First-principles data

Crystal, Symmetry, System, Functional, Remark, Result
tetragonal SnZnMn, P4/nmm, -, HSE06, not the ground state, D(E) averaged from about 0.2 eV below to about 0.2 eV above EF 0.312 states/eV per atom; degree of spin polarisation around EF -19.00 %; maximum atom-resolved spin moment 4.259 μ_B
monoclinic WMoSc2Mg2O8, C2/m, under uniaxial strain of -1.5% in the [010] direction, r²SCAN+D3(BJ)-ATM, not the ground state, calculated energy gap 1.00 eV
cubic ZnNi3C, Pm-3m, -0.8% isotropic strain within the (001) plane, HSE06, -, lowest zone-centre optic mode frequency (negative when imaginary) 149.3 cm^-1
tetragonal CaBa3Se4, P4/mmm, under uniaxial strain of -1.5% in the [110] direction, PBEsol, -, low-frequency dielectric constant 20.2